First-principles data

| Formula | Symmetry | System | Functional | Total spin moment ms of the cell [μB] | Largest local magnetic moment (spin contribution) [μB] |
|---|---|---|---|---|---|
| Li₂TaNbO₆ | R3 | Zr_{Ta} center, 1 in 4 | WC | 1 | 0.092 |
| KLiSnN₂ | P-4m2 | Ga_{Sn} center, 1 in 6 | r²SCAN | 1 | 0.135 |